Simulation summary

We ran EAM (force field) on Ti<sub>5</sub>Pt (P2/m, monoclinic) and found that its volume is 17 Å3/atom.

We ran DFT (PBEsol) on Ni5Al3 (Pbam) and found that its volume is 11 Å3/atom.